Computed values

According to DFT-PBEsol, LiNa2OCl [No. 123] (remark: doubtful) has a direction-averaged hole mass mh (harmonic mean) of 2.808 m0.
According to DFT-PBEsol, KNa4I5 [No. 71] has a direction-averaged hole mass mh (harmonic mean) of 0.806 m0, an isotropic shear modulus μ (Hill approximation) of 8.22 GPa, a polycrystalline Young's modulus (Hill) of 20.99 GPa, a ν (Hill average) of 0.277 and a polycrystalline longitudinal elastic wave velocity vl of 2.705 km s⁻¹.